DFT results

DFT-LDA run on orthorhombic SnS₂ [Fdd2, #43] (remark: doubtful: it relaxed to a cell whose proportions differ from the given one's by over 8%) finished: direction-averaged hole mass mh (harmonic mean) = 0.448 m0
DFT-LDA run on orthorhombic ordered In₀.₇₅Al₀.₂₅P [Amm2, #38] finished: direction-averaged hole mass mh (harmonic mean) = 0.182 m0
revTPSS run on Pb8Se5S3, sheet finished: direction-averaged hole mass mh (harmonic mean) = 0.150 m0
r2SCAN meta-GGA run on rhombohedral WSSe [R3m, #160] finished: direction-averaged hole mass mh (harmonic mean) = 0.677 m0